{"formula": "quartz (SiO2)", "sg": "P3221", "case": "O_i–Hf_Si center, charge +2, spin 1, about C1 symmetry, nucleus: O with 2 Si at 1.57 to 1.64 Å, 3.14 Å from the atom with the most spin", "xc": "HSE06", "principal ¹⁷O hyperfine value (smallest in size) [MHz]": -1.52, "principal ¹⁷O hyperfine value (middle in size) [MHz]": -1.67, "principal ¹⁷O hyperfine value (largest in size) [MHz]": -4.71, "core-polarization part of the isotropic ¹⁷O hyperfine coupling [MHz]": 0.54}
{"formula": "bixbyite In2O3", "sg": "Ia-3", "case": "Tc_In defect, charge +2, spin 1, on the In site with 6 O at a mean 2.19 Å, about C2 symmetry, nucleus: In with 6 O at 2.12 to 2.36 Å, 3.87 Å from the atom with the most spin, mean of 2 alike", "xc": "r2SCAN on HSE06 geometries", "remark": "the isotropic part lacks core polarization", "isotropic ¹¹⁵In hyperfine coupling a [MHz]": 13.9, "axial ¹¹⁵In hyperfine coupling b (A∥ = a + 2b) [MHz]": 1.04}